{"compound": "Hf(OtBu)4 adsorbed on bare Cu(111)", "system": "coverage 0.67 per nm², intact", "method": "rev-vdW-DF2", "minimum Hf-Cu distance between adsorbate Hf and surface Cu [Å]": 2.98}